CaPbTi$_2$S$_6$ (space group P4/mmm, tetragonal) by PET-OMat-S (machine-learned potential) => volume 22 Å³ per atom
Ir$_3$O$_4$ (space group Fd$\bar{3}$m, cubic) by PBE => density 12.24 g/cm³, mean distance to the nearest neighbour 2.091 Å, lattice constant a 8.858 Å, mean distance from the Ir site to its first shell of neighbours 2.102 Å
CaPb$_2$ (space group P6$_3$/mmc, hexagonal), -2% biaxial strain in the (0001) plane by PET-OMat-S (machine-learned potential) => energy relative to the unstrained cell 7.825 meV/atom, mean in-plane stress, positive in tension -2.009 GPa
Au$_3$Mg (space group Pm$\bar{3}$m, cubic) by PBEsol => elastic constant C44 38.95 GPa, Poisson's ratio (Hill average) 0.399, longitudinal speed of sound in a polycrystal 3.396 km/s, transverse speed of sound in a polycrystal 1.394 km/s, elastic Debye temperature 183.0 K
NbMo$_3$As$_4$ (space group Pm, monoclinic), -1% biaxial strain in the (001) plane by PBEsol => density of states within about 0.2 eV of the Fermi level 0.588 states/eV per atom, energy relative to the unstrained cell 2.201 meV/atom, mean in-plane stress, positive in tension -2.157 GPa
Ca2SnO4 (space group Pbam), -0.5% uniaxial strain along [001] by PBE => energy relative to the unstrained cell 0.218 meV/atom, uniaxial stress, positive in tension -0.984 GPa
InLi$_7$O$_4$ (space group C2/m, monoclinic) by PBE => bulk modulus 40 GPa
SnSi5C6 (space group P3m1) by PET-OMat-S (machine-learned potential) => elastic constant C44 128.8 GPa